Task: estimate the r2SCAN result for C on As's site next to O on As's site in zinc-blende AlAs in F-43m (charge 0, Cs symmetry, local vibrational mode: the 4th highest of 12 found about its light atoms) (remark: further local modes may be missing).
Answer: proportion of the vibrational mode's kinetic energy localised on the oxygen of the defect 0.74, modal KE fraction (Al neighbour, 1.93 Å from defect O) 0.09, proportion of the vibrational mode's kinetic energy carried by an Al neighbour 1.94 Å away from the O of the defect (greater share of 2 such neighbours) 0.05, KE(Al)/KE(mode) for Al at 1.94 Å from defect O (lower ratio of 2 such atoms) 0.05 and angular deviation from ⟨111⟩ of the motion of the oxygen atom in the defect 18 °

Q: What does r2SCAN give for the niobium-nitrogen pair (Nb_W–N_Se) in 2H-tungsten diselenide in P6_3/mmc (2H polytype, at the measured lattice, charge -1, Cs symmetry, local vibrational mode: the 3rd highest of 3)?
A: The proportion of the vibrational mode's kinetic energy localised on the nitrogen of the defect is 0.94, the squared amplitude of the normalized mass-weighted eigenvector on a Nb atom 2.05 Å from the defect N is 0.04 and the angle between the c axis and the displacement of the defect N atom is 63 °.

Task: estimate the r2SCAN result for the silicon-magnesium pair (Si_Ga–Mg_Ga) in zincblende gallium(III) arsenide in F-43m (charge 0, Cs symmetry, local vibrational mode: the 6th highest of 6, mainly a stretch of As-Mg).
Answer: proportion of the vibrational mode's kinetic energy localised on the magnesium of the defect 0.73, modal KE fraction (As neighbour, 2.35 Å from defect Si) 0.16, modal KE fraction (As neighbour, 2.53 Å from defect Mg) 0.02, proportion of the vibrational mode's kinetic energy carried by an As neighbour 2.52 Å away from the Mg of the defect (greater share of 2 such neighbours) 0.02, KE(As)/KE(mode) for As at 2.52 Å from defect Mg (lower ratio of 2 such atoms) 0.02 and angular deviation from ⟨111⟩ of the motion of the magnesium atom in the defect 2 °

Task: estimate the r2SCAN result for the nitrogen-nitrogen pair (N_Ge–N_Ge) in diamond-cubic germanium in Fd-3m (at the measured lattice, charge 0, D3d symmetry, local vibrational mode: the 2nd highest of 3, shared by the defect's N and N, 2-fold degenerate) (remark: the cell may be too small).
Answer: fractional contribution to the mode's kinetic energy from the defect's other nitrogen atom 0.53 and KE(N)/KE(mode) for one of the defect's two N atoms 0.39

Q: What does r2SCAN give for Fe on Ga's site next to Mg on Ga's site in wurtzite GaN in P63mc (charge -1, Cs symmetry, local vibrational mode: the highest of 3, in a phonon gap)?
A: The KE(N)/KE(mode) for N at 2.03 Å from defect Mg (lower ratio of 2 such atoms) is 0.02, the fraction of the mode's kinetic energy on a nearby Ga atom (5th largest contribution among 5 such atoms) is 0.02 and the angle between the c axis and the displacement of the defect Mg atom is 89 °.

Task: estimate the r2SCAN result for the lithium-nitrogen pair (Li_i–N_O) in zincite (zinc(II) oxide) (charge 0, Cs symmetry, local vibrational mode: the 2nd highest of 6).
Answer: proportion of the vibrational mode's kinetic energy localised on the nitrogen of the defect 0.77, proportion of the vibrational mode's kinetic energy localised on the lithium of the defect 0.04, kinetic energy fraction of the mode localized on the larger contributor of the 2 Zn neighbors at 1.94 Å from the defect N 0.03, lower of the kinetic energy distribution (KED) fractions for the 2 zinc atoms 1.94 Å from the defect's nitrogen 0.03 and angle between the c axis and the displacement of the defect N atom 87 °

Q: What does r2SCAN give for the oxygen-boron pair (O_i–B_Si) in 4H-silicon carbide in P6_3mc (4H polytype, charge 0, C1 but nearly Cs symmetry, local vibrational mode: the highest of 3, shared by the defect's O and B)?
A: The proportion of the vibrational mode's kinetic energy localised on the boron of the defect is 0.51, the proportion of the vibrational mode's kinetic energy localised on the oxygen of the defect is 0.43, the squared amplitude of the normalized mass-weighted eigenvector on a C atom 1.45 Å from the defect O is 0.04 and the angle between the c axis and the displacement of the defect B atom is 69 °.

Q: What does r2SCAN give for La on Hf's site next to Si on Hf's site in monoclinic HfO2 in P21/c (charge -1, C1 symmetry, local vibrational mode: the 2nd highest of 3) (remark: the structure may be metastable in r2SCAN)?
A: The modal KE fraction (O neighbour, 1.66 Å from defect Si) is 0.44, the proportion of the vibrational mode's kinetic energy localised on the silicon of the defect is 0.25 and the modal KE fraction (O neighbour, 1.67 Å from defect Si) is 0.18.